Computed values

amorphous InGaZnO₄, O atom (bonded to 2 Ga and 1 Zn; 3.20 Å from the defect) at interstitial H (charge -1; as a hydroxyl; nearest metals Ga at 2.2 Å, Zn at 2.4 Å, Ga at 2.4 Å, In at 2.9 Å and Ga at 3.0 Å); r2SCAN (remark: such values missed their lab check; a learned potential made the glass; metals trap two of the electrons, and in HSE06 such forms are almost never as stable as charge +1; includes a lasting rearrangement of the glass; the sign means little, as η is near 1); ¹⁷O quadrupole coupling constant (C_Q): -4.08 MHz; η_Q: 0.99